bare Cu(111) slab, tricarbonyl(trimethylenemethane)ruthenium adsorbed on a full inhibitor layer of 1,2,4-triazole (bound by triazole → C2H2N3* + ½ H2; 5.4 per nm²), less one molecule per cell,, A = 1.48 nm², P = 10 Pa by transition-state theory on optB88-vdW//r2SCAN+rVV10 (remark: not checked against measurements; the inhibitors move aside, over an unknown barrier; with estimated vibrations) -> log10 of the equilibrium fractional coverage by the intact molecule, ignoring reactions (250 °C) -7.6
amorphous SiO2 with 4.1 OH per nm², reaction O-[C5H10F3Si]* + MoCl5 → O-MoCl4* + [C5H10F3Si]Cl at a full inhibitor layer of (dimethylamino)dimethyl(3,3,3-trifluoropropyl)silane (bound by SiMe2(C2H4CF3)(NMe2) + H* → SiC5H10F3* + C2H7N; 2.1 per nm²), less one molecule per cell,, 1.45 nm² cell by r2SCAN+rVV10 (remark: one patch of a glass that a learned potential made; the slab has a lower form) -> reacting Si-Cl distance at the transition state 2.40 Å, reacting Mo-O distance at the transition state 2.33 Å, reacting Si-O distance at the transition state 1.93 Å, reacting Mo-Cl distance at the transition state 2.43 Å
Ru(0001) surface covered by a quarter monolayer of oxygen on hcp sites in a (2×2) pattern, tetrakis(tert-butoxo)hafnium adsorbed, A = 1.76 nm², P = 10 Pa by transition-state theory on rev-vdW-DF2//r2SCAN+rVV10 (remark: not checked against measurements; includes a rearrangement of the surface) -> log10 of the equilibrium fractional coverage by the intact molecule, ignoring reactions (250 °C) -5.8
bare W(110) slab, H2 adsorbed on a full inhibitor layer of aniline (bound by aniline → C6H6N* + ½ H2; 2.7 per nm²), A = 1.48 nm² per cell by r2SCAN+rVV10 -> shortest distance from the molecule's H to the surface's C 2.76 Å, net Bader charge of the adsorbed molecule 0.00 e
clean (100) surface of TiN, reaction Ru(EtCp)2 → C14H17Ru* + H* (by C-H scission, on the surface's metal atoms; Ru(EtCp)2 = bis(ethylcyclopentadienyl)ruthenium) at a full inhibitor layer of octylphosphonic acid (bound by OctPO3H2 → PC8H18O3* + ½ H2; 5.0 per nm²), less one molecule per cell,, A = 1.78 nm² per cell by rev-vdW-DF2//r2SCAN+rVV10 (remark: not checked against measurements; a lower path may exist; from a constrained structure, not a true saddle) -> transition-state energy (relative to the separated reactants) 3.26 eV, shift of the transition-state energy by the inhibitor (inhibited less uninhibited surface, each at its best site) 2.78 eV
bare Mo(110) slab, tris(tert-butoxy)(hydroxy)silane adsorbed on a full inhibitor layer of (dimethylamino)trimethylsilane (bound by SiMe3(NMe2) → SiC5H14N* + ½ H2; 2.0 per nm²), less one molecule per cell,, A = 1.54 nm² per cell by transition-state theory on rev-vdW-DF2//r2SCAN+rVV10 (remark: not checked against measurements; with estimated vibrations) -> Arrhenius activation energy of molecular desorption (250 °C) 1.11 eV, log10 of the rate constant of molecular desorption in s⁻¹ (150 °C) 7.3, log10 of the rate constant of molecular desorption in s⁻¹ (250 °C) 9.9, log10 of the rate constant of molecular desorption in s⁻¹ (350 °C) 11.6
amorphous MoO3 with 4.1 OH per nm² (a model of molybdenum's native oxide), carrying the product of O-H* + Ru(EtCp)2 → O-Ru(EtCp)* + EtCpH, H2 adsorbed, A = 1.46 nm² per cell by rev-vdW-DF2//r2SCAN+rVV10 (remark: not checked against measurements; one patch of a glass that a learned potential made; the reference surface relaxed to a lower form) -> molecular adsorption energy (negative if bound) -0.10 eV
a-HfO₂ slab with 6.7 surface OH per nm², reaction O-H* + HfCl4 → O-HfCl3* + HCl at a full inhibitor layer of pinacolborane (bound by HBpin + H* → BC6H12O2* + H2; 3.3 per nm²), less one molecule per cell,, A = 1.19 nm² per cell by HSE06-D3(BJ)//r2SCAN+rVV10 (remark: not checked against measurements; one patch of a glass that a learned potential made) -> reaction energy (from the separated reactants to the adsorbed products) -1.16 eV, reaction energy (from the separated reactants to the separated products) -0.83 eV
amorphous Si3N4 with 4.3 NH2 and 4.3 NH per nm², carrying the product of N-H* + MoO2(acac)2 → N-MoO2(acac)* + Hacac, reaction MoO2(acac)* + H2 → MoHO2* + Hacac, A = 2.33 nm² per cell by rev-vdW-DF2//r2SCAN+rVV10 (remark: not checked against measurements; its edge-sharing tetrahedra may be unusually reactive; one patch of a glass that a learned potential made; the precursor's own reaction is doubtful; the reference surface relaxed to a lower form; the slab has a lower form) -> activation barrier (from the adsorbed state) 1.33 eV, transition-state energy (relative to the separated reactants) 1.27 eV, reaction energy (from the separated reactants to the adsorbed products) 0.99 eV, reaction energy (from the separated reactants to the separated products) 1.23 eV, desorption energy of the gaseous product 0.23 eV
bare cubic-phase TaN(100) with a distortion, reaction [C5H4N]* + MoCl5 → Cl* + [C5H4N]MoCl4* at a full inhibitor layer of pyridine (bound by pyridine → C5H4N* + ½ H2; 5.2 per nm²), A = 1.54 nm², P = 10 Pa by transition-state theory on optB88-vdW//r2SCAN+rVV10 (remark: not checked against measurements; a structure isn't fully relaxed; each molecule is taken to wait as the bound ion; from a constrained structure, not a true saddle; the adsorbed precursor is ionized, so this holds only at about one per cell; the final products' energy is unknown; the ideal slab's distortion is peculiar to this cell; the reference layer relaxed to a lower form; with estimated vibrations) -> log10 of the net rate per site in s⁻¹, ignoring competing reactions (250 °C) -39.7, log10 of the net rate per site in s⁻¹, ignoring competing reactions (400 °C) -28.5, log10 of the net rate per site in s⁻¹, ignoring competing reactions (550 °C) -21.5